| Compound | System | Theory | Remark | ε(+1/0) − E_VBM, a-Si3N4 [eV] |
|---|---|---|---|---|
| interstitial-type N defect near the boundary of a SiO2 layer on Si3N4 | 1.7 Å from interface 1 in a-SiO2, bonded to 3 Si for q = +1 and to 2 Si for q = -3 | r2SCAN | one site in one model; one charge is only metastable; a lower electronic state wasn't relaxed; includes a wider rearrangement of the stack; the defect moves or rebonds away from this site; not converged with the cell's size; the same calculation in HSE06 missed its lab check | -0.42 |